monoclinic Ni$_{2}$RhPt$_{8}$ [C2/m, #12]; r²SCAN + spin-orbit coupling; orbital magnetic moment of nickel with spins along [−0.18 0 1]: 0.005 μB; orbital magnetic moment of rhodium with spins along [−0.18 0 1]: 0.003 μB; Ni orbital moment for magnetization along the b axis: 0.009 μB; Rh orbital moment for magnetization along the b axis: 0.010 μB
CuMnGaSe3 [Cm]; r²SCAN + spin-orbit coupling; orbital magnetic moment of manganese with spins along [0.78 −0.07 1]: 0.015 μB; orbital magnetic moment of manganese with spins along [−0.07 0 1]: 0.011 μB
tetragonal Rb$_{2}$KMnF$_{6}$ [I4/m, #87]; r²SCAN + spin-orbit coupling; local orbital moment on Mn for spin quantisation along the a axis: -0.004 μB
Ta6FeAs2 [P-62m]; r²SCAN + spin-orbit coupling; m$_{L}$(Fe) with spins along the c direction: 0.030 μB; local orbital moment on Fe for spin quantisation along the a axis: 0.032 μB
monoclinic Pt$_{2}$CrS$_{6}$ [C2/m, #12]; r²SCAN + spin-orbit coupling; orbital magnetic moment of chromium with spins along [1 0 0.21]: -0.031 μB; orbital magnetic moment of chromium with spins along [0.23 0 1]: -0.018 μB
orthorhombic NiRuPt$_{2}$ [Pmmm, #47]; r²SCAN + spin-orbit coupling; m$_{L}$(Ni) with spins along the c direction: 0.045 μB; m$_{L}$(Ru) with spins along the c direction: 0.073 μB; m$_{L}$(Pt) with spins along the c direction: 0.036 μB; Ni orbital moment for magnetization along the b axis: 0.041 μB; Ru orbital moment for magnetization along the b axis: 0.082 μB; Pt orbital moment for magnetization along the b axis: 0.033 μB
tetragonal LaCo$_{2}$Ga$_{2}$ [P4/nmm, #129]; r²SCAN + spin-orbit coupling; m$_{L}$(La) with spins along the c direction: -0.006 μB; local orbital moment on La for spin quantisation along the a axis: -0.006 μB
monoclinic MnNi$_{5}$Rh$_{4}$ [C2/m, #12]; r²SCAN + spin-orbit coupling; orbital magnetic moment of manganese with spins along [0.17 0 1]: 0.019 μB; Mn orbital moment for magnetization along the b axis: 0.021 μB
orthorhombic Mn$_{2}$Pt$_{3}$Cu$_{3}$ [Pmmm, #47]; r²SCAN + spin-orbit coupling; Mn orbital moment for magnetization along the b axis: 0.029 μB; m$_{L}$(Mn) with spins along the c direction: 0.025 μB
Mn3Rh4Sn [I4/mmm]; r²SCAN + spin-orbit coupling; m$_{L}$(Rh) with spins along the c direction: 0.007 μB; m$_{L}$(Sn) with spins along the c direction: 0.003 μB; local orbital moment on Rh for spin quantisation along the a axis: 0.006 μB; local orbital moment on Sn for spin quantisation along the a axis: 0.003 μB
rhombohedral HfNb$_{2}$Fe$_{9}$ [R-3m, #166]; r²SCAN + spin-orbit coupling; m$_{L}$(Hf) with spins along the c direction: -0.031 μB; local orbital moment on Hf for spin quantisation along the a axis: -0.030 μB; local orbital moment on Nb for spin quantisation along the a axis: -0.022 μB
tetragonal V$_{3}$FePt$_{12}$ [P4/mmm, #123]; r²SCAN + spin-orbit coupling; m$_{L}$(Fe) with spins along the c direction: 0.075 μB; local orbital moment on Fe for spin quantisation along the a axis: 0.057 μB
triclinic Co$_{4}$Ni$_{7}$Pt [P-1, #2]; r²SCAN + spin-orbit coupling; orbital magnetic moment of platinum with spins along [−0.25 1 0.29]: 0.104 μB; orbital magnetic moment of platinum with spins along [1 0.61 −0.87]: 0.102 μB
trigonal CrRh$_{3}$Ga$_{2}$ [P-3m1, #164]; r²SCAN + spin-orbit coupling; Cr orbital moment for magnetization along [123]: 0.012 μB; local orbital moment on Cr for spin quantisation along the a axis: 0.014 μB
monoclinic FeNi [C2/m, #12]; r²SCAN + spin-orbit coupling; Fe orbital moment for magnetization along the b axis: 0.046 μB; orbital magnetic moment of iron with spins along [1 0 0.09]: 0.046 μB
Ba2LaRuO6 [C2/m, No. 12]; r²SCAN + spin-orbit coupling; orbital magnetic moment of ruthenium with spins along [0.79 0.09 1]: -0.017 μB; orbital magnetic moment of ruthenium with spins along [−0.05 1 −0.07]: -0.018 μB